Computed values

Compound; Space group; System; Theory; Shortest O-Cu distance [Å]; Distance of O from the nearest ideal Cu site (a vacated one) [Å]
cubic copper (Cu); Fm3̄m; O trapped at a vacancy, O in 4-fold Cu coordination; r²SCAN; 2.01; 0.99